DFT results

- NbIr2Pt (P4/mmm): r²SCAN density of states within about 0.4 eV of the Fermi level 0.526 states/eV per atom, highest zone-centre vibration of the computed cell 196.9 cm⁻¹, energy of mixing from NbIr3 and NbPt3 in the Pm-3m structure 6.513 meV/atom